First-principles data

[r2SCAN] AgScW2O8 [C2/c]: electron polaron mass = 4.1 m_e
[r2SCAN] Er3Pt [No. 62]: field gradient Vzz (Pt) = 27.9 ×10²¹ V/m², field gradient's asymmetry (Pt) = 0.52